Simulation summary

1. beta-Si3N4, hydrogen at an interstitial site (H_i), charge +1, atom: N with 1 H at 1.08 Å and 3 Si at 1.83 Å, 1.1 Å from the defect: r2SCAN ground-state q_Bader(N) -2.13 e, Δq_Bader(N) relative to the pristine bulk 0.18 e